DFT results

| Formula | Symmetry | System | Theory | Remark | Result |
|---|---|---|---|---|---|
| Al$_6$Re | No. 63 | - | DFT-r2SCAN | not checked against measurements | areal ballistic conductance for transport normal to the (111) plane 0.258 ×10¹⁵ S/m²; average Sharvin conductance per unit area over all plane orientations 0.262 ×10¹⁵ S/m² |
| bare NiO(100) | - | reaction Ni* + 2 Hacac(g) → Ni vacancy holding 2 H + Ni(acac)2(g) at a top Ni atom (originally bonded to 5 O), 1.38 nm² cell | HSE06-D3(BJ)//r²SCAN+rVV10 | r2SCAN+rVV10 missed its lab check on which materials etch; another spin state is close in energy | ΔE$_{overall}$ per atom removed 0.43 eV |
| ligand-exchange equilibrium [VO$_2$(OH)$_2$]⁻ + C$_6$H$_6$O$_2$ ⇌ [VO$_2$(C$_6$H$_5$O$_2$)(OH)]⁻ + H$_2$O in water | - | ligand, in any protonation state: catecholate | DLPNO-CCSD(T)/CBS//B3LYP-D4 plus ωB97M-V/SMD solvation with no outer waters | not checked against measurements, and ωB97M-V/SMD's mean absolute error on binding constants is 8.1 log units; a large T1 diagnostic | log K at 25 °C 1.3 |
| Pt(111)/wz-Al$_{0.67}$Sc$_{0.33}$N(0001)/Pt(111) heterostructure under short-circuit conditions | - | 8 cation planes thick, ordered alloy with zigzag chains of the rarer cation, fcc Pt strained to fit the film, abrupt single-domain model, with 1/3 N removed and 1/3 O added for each outermost cation at its top interface, polarized away from the top interface | r²SCAN+rVV10 | not checked against measurements | top-contact Schottky barrier for electrons minus that of the stoichiometric contact 0.14 eV |